Simulation summary

## diffusion of the Cu vacancy along the coincidence interface of Al-terminated θ-CuAl2(001) with two sheets of graphene, 3:20 coincidence cell, 15° rotation, graphene strained 3.5% and -0.4%
RPBE+D4 results
remark: the same calculation in r2SCAN missed its lab check; an idealized interface; its electronic state is unsure; its dispersion energy is unsure
segregation energy from the same defect in bulk CuAl2 (negative if bound): -0.11 eV